Calculated properties

formula & case & functional & remark & transition-state destabilisation relative to the clean surface, both energies referenced to the gas (positive = less stable) [eV] \\
\hline
reaction (CH3)2NNH2* → N(CH3)2* + NH2* on Ru(0001) precovered with 1.9 (EtCp) per nm² & 1.59 nm² cell & r2SCAN+rVV10//rev-vdW-DF2 & the same calculation in rev-vdW-DF2 missed its lab check on clean surfaces' barriers; the clean surface's cell may differ in width & 0.63 \\